Simulation summary

At the GGA-PBEsol level, an interstitial O atom at the Σ11 (113)[1-10] symmetric tilt boundary of fluorite-structured CoSi2 (one segregated atom for every 0.94 nm² of boundary) (remark: not checked against measurements; it's nearly two separate defects in one place; on the faces it's nearly two separate defects; the fracture surfaces are metastable) shows a Δ(2γ_int) per solute atom in the Rice-Wang model, solute at its most stable site on either fracture surface (negative = embrittling) of -1.58 eV.